HSE06 run on wurtzite zinc oxide (P6_3mc), silver-magnesium pair (Ag_Zn–Mg_Zn), charge 0, spin 1/2, about C1 symmetry, nucleus: Zn with 4 O at 1.96 to 1.99 Å, 3.06 Å from the atom with the most spin (remark: the isotropic part lacks core polarization) finished: principal component of A(⁶⁷Zn) with the smallest absolute value = -4.28 MHz, intermediate-magnitude principal value of the ⁶⁷Zn hyperfine tensor = -6.03 MHz, ⁶⁷Zn HFC tensor eigenvalue of greatest magnitude = -6.54 MHz